First-principles data

formula  space group  case  method  result
K3CsH3Br  No. 47  -  PBEsol  formation energy -0.58 eV/atom
ZrTl2Br6  No. 148  -  M08-HX  theoretical band-gap energy 5.98 eV
Ti2SnBa3O9  No. 164  -  HSE06  volumetric mass density 6.544 g/cm³; average nearest-neighbor distance ⟨d_NN⟩ 2.153 Å; length of lattice vector a 5.690 Å; lattice parameter c 6.972 Å; ⟨d⟩ from the Sn site to its 6 NNs 2.069 Å
BiPb2Sr  No. 123  -0.8% biaxial strain in the (110) plane  r²SCAN  density of states within about 0.2 eV of the Fermi energy 0.569 states/eV per atom; Fermi velocity averaged over the Fermi surface 6.297 10⁵ m/s; ΔE vs. the undeformed cell 0.996 meV per atom; average in-plane normal stress (+ tensile, − compressive) -0.592 GPa